Calculated properties

Crystal  Symmetry  Case  Functional  Remark  Result
SrMg2SbBi  Cm  -  HSE06 hybrid DFT  -  computed Eg 1.38 eV
Pt3NiCuAl3  R3  neutral Pt-on-Ni antisite, 32-atom cell  SG4  -  near-Fermi-level density of states (DOS, window half-width ≈ 0.4 eV) 0.417 states/eV per atom
Ba2ScZrO6  Fm-3m  Mo substituting for Zr, 1 in 4  DFT (PBEsol)  -  spin polarisation in the vicinity of the Fermi level -8.35 %; total spin moment ms of the cell 0.794 Bohr magnetons; max. atomic spin moment ms 0.061 Bohr magnetons
Al4GaInAs6  #156  neutral As on the In site (As_{In}), supercell of 48 atoms  r2SCAN0  -  computed largest spacing between adjacent energy levels near the Fermi level 1.542 eV; computed highest occupied to lowest unoccupied eigenvalue gap 1.542 eV
AlCo2Si2  #164  Cr dopant on an Al site (Cr_{Al}), 1 in every 6 substituted  HSE06 hybrid DFT  -  near-Fermi-level density of states (DOS, window half-width ≈ 0.4 eV) 0.269 states/eV per atom; spin polarisation in the vicinity of the Fermi level -0.42 %; total spin moment ms of the cell 4.074 Bohr magnetons; max. atomic spin moment ms 3.158 Bohr magnetons
Ni5Mo(10-10) slab  #189  d_slab = 7.5 Å  r2SCAN meta-GGA  -  work function φ 4.81 eV
Rh5Ni2  I4/mmm  -  DFT (PBEsol)  -  lattice parameter a 2.653 Å; c lattice constant 25.20 Å
Pd7Sc3  #12  -  HSE06 hybrid DFT  -  near-Fermi-level density of states (DOS, window half-width ≈ 0.2 eV) 0.257 states/eV per atom
Cu2SiSe3(1 0 0) slab  #44  d_slab = 11.7 Å  DFT-LDA  doubtful: it includes the strain energy of another functional's geometry  surface energy γ 0.38 J/m²
RbCsH2Cl4(1 0 0) slab  #97  d_slab = 10.7 Å  SG4  -  computed Eg 5.27 eV
Sn2NiF6  -  Ga substituting for Ni in a sheet, 1 in 4  LDA+U  -  computed largest spacing between adjacent energy levels near the Fermi level 2.575 eV; computed highest occupied to lowest unoccupied eigenvalue gap 0.000 eV
NbW2TiO8(0 1 0) slab  #44  d_slab = 3.4 Å  TM  doubtful  near-Fermi-level density of states (DOS, window half-width ≈ 0.2 eV) 0.481 states/eV per atom